Task: estimate the r2SCAN+rVV10 result for the etch step (*Cl)(*O)2ZnCl → the surface without it + ZnCl2(g) (ZnCl2 leaving; once the site has reacted with 2 HCl) on bare a-InGaZnO₄ slab (1.16 nm² cell) (remark: one patch of a glass that a learned potential made; the saddle covers only part of the step).
Answer: ΔE_ZPE for the activation barrier 0.00 eV

Task: estimate the a collision-limit estimate on ωB97M-V//PBE0-D3(BJ) result for the gas-phase reaction Hf(SiH3)(NMe2)3 → Hf(SiH3)(NMe2)2 + NMe2 (remark: not checked against measurements).
Answer: log10 of the upper limit to the high-pressure-limit rate constant (s⁻¹) at 200 °C -25.7, log10 of the upper limit to the high-pressure-limit rate constant (s⁻¹) at 300 °C -17.6 and log10 of the upper limit to the high-pressure-limit rate constant (s⁻¹) at 400 °C -11.9

Task: estimate the HSE06-D3(BJ)//r2SCAN+rVV10 result for the reaction Hf* + 4 F* + 4 SiCl4(g) → Hf vacancy + HfCl4(g) + 4 SiFCl3(g) at a top Hf atom (originally bonded to 5 F and 1 O) on amorphous HfO2 with 6.7 F per nm² (1.19 nm² cell) (remark: r2SCAN+rVV10 missed its lab check on which materials etch; one patch of a glass that a learned potential made; the surface is metastable, as it has a lower form).
Answer: net reaction energy per atom removed 2.74 eV

Q: What does HSE06-D3(BJ)//r2SCAN+rVV10 with a ωB97M-V cluster correction give for the etch step (*Si)2SiCl2 → the surface without it + SiCl2(g) (SiCl2 leaving; once the site has reacted with 1 HCl) on dimer-reconstructed Si(100)-(2×1) surface with each dimer atom capped by one H (1.18 nm² cell) (remark: not checked against measurements)?
A: The energy change of the surface reaction up to the adsorbed products, without desorption is 3.00 eV.